DFT results

compound & symmetry & method & result \\
\hline
trigonal BaAlV₂O₈ & P3̄m1, no. 164 & DFT (r2SCAN) & Ba 5p PDOS per atom integrated over occupied states 5.9; occupied Ba 5p band center relative to the Fermi level -10.23 eV; Al 3p PDOS per atom integrated over occupied states 0.6; occupied Al 3p band center relative to the Fermi level -4.15 eV; V 3d PDOS per atom integrated over occupied states 3.0; occupied V 3d band center relative to the Fermi level -3.05 eV \\
hexagonal La₃FeAlS₇ & P6₃, no. 173 & DFT (r2SCAN) & average QTAIM atomic volume of La 20.8 Å^3; average QTAIM atomic volume of Fe 10.8 Å^3; average QTAIM atomic volume of Al 4.9 Å^3; average QTAIM atomic volume of S 28.0 Å^3 \\
Mn6Fe2Co & P21/m & DFT (r2SCAN) & resistivity × MFP, worst axis 105 ×10⁻¹⁶ Ω m² \\
orthorhombic ordered Ba₁.₅Sr₁.₅Au₂ & Amm2, no. 38 & DFT (r2SCAN) & C_abs/V of a small sphere in water (400–700 nm) 54 μm²/μm³; C_abs/V of a small sphere in water (700–1350 nm) 6.2 μm²/μm³ \\
rhombohedral TlBi₂ScO₆ & R3, no. 146 & DFT (r2SCAN) & energy above hull (E_hull) 42 meV/atom; atomization energy per atom 4.53 eV per atom; ρ_calc 8.63 g/cm³; energy of formation including the spin-orbit interaction -1.658 eV per atom \\
orthorhombic ordered W₀.₂₅Mo₀.₇₅Cr & Pmmm, no. 47 & DFT (r2SCAN) & K0 242 GPa \\
Cs4AgI2Cl & P2/m & r2SCAN+rVV10 & hole mass along the b-axis 1.4 mₑ; effective mass of holes in a direction inclined at 5° to [101̄] 6.7 mₑ; effective mass of holes in a direction inclined at 5° to [101] 35 mₑ \\
monoclinic Ca₆S₅ & C2/m, no. 12 & r2SCAN+rVV10 & electron m* at 10° relative to [101̄] 0.59 mₑ; electron m* at 10° relative to [101] 0.61 mₑ; effective electron mass in the b direction 0.64 mₑ \\
tetragonal Y₂FeCo₃Si₄ & P4̄m2, no. 115 & DFT (r2SCAN) & plasma frequency 3.66 eV; Fermi velocity vF (rms) 4.19 ×10⁵ m/s; ρ0 × λ 16.1 ×10⁻¹⁶ Ω m²; ωp,min 3.33 eV; highest plasma frequency ωp in any direction 4.24 eV; ρ × λ (best axis) 13.1 ×10⁻¹⁶ Ω m² \\
orthorhombic CrRh₄Zn₃ & Pmmm, no. 47 & DFT (r2SCAN) & partial DOS of Cr 3d states at EF per eV and Cr atom 0.85; partial DOS of Rh 4d states at EF per eV and Rh atom 0.67; partial DOS of Zn 3d states at EF per eV and Zn atom 0.020 \\
trigonal Tl₂Rh₂SnS₆ & P3̄1m, no. 162 & DFT (r2SCAN) & energy above hull (E_hull) 0.0 meV/atom; atomization energy per atom 3.87 eV per atom; ρ_calc 5.97 g/cm³; energy of formation including the spin-orbit interaction -0.570 eV per atom \\
BiMgSc2O6 & R3 & DFT (r2SCAN) & shear elastic modulus 70.5 GPa; Young's modulus of elasticity 183 GPa; transverse contraction ratio 0.30; ρ_calc 5.68 g/cm³; bulk modulus −V(∂P/∂V) 149 GPa; universal elastic anisotropy index 0.10 \\
monoclinic RbFeTe₂ & C2/c, no. 15 & r2SCAN+rVV10 & average QTAIM atomic volume of Rb 29.7 Å^3; average QTAIM atomic volume of Fe 14.9 Å^3; average QTAIM atomic volume of Te 47.3 Å^3 \\
tetragonal GaSnSe₂ & I4/mcm, no. 140 & r2SCAN+rVV10 & Re(ε) at 633 nm 7.3; ε″(633 nm) 2.6 \\
triclinic SrCa₇Mn₆Ti₂O₂₃ & P1, no. 1 & r2SCAN+U & average QTAIM atomic volume of Sr 15.4 Å^3; average QTAIM atomic volume of Ca 11.3 Å^3; average QTAIM atomic volume of Mn 7.2 Å^3; average QTAIM atomic volume of Ti 7.2 Å^3; average QTAIM atomic volume of O 12.2 Å^3 \\
hexagonal HfAg₂Zn₃ & P6/mmm, no. 191 & DFT (r2SCAN) & N(EF) with SOC 0.31 per eV per atom \\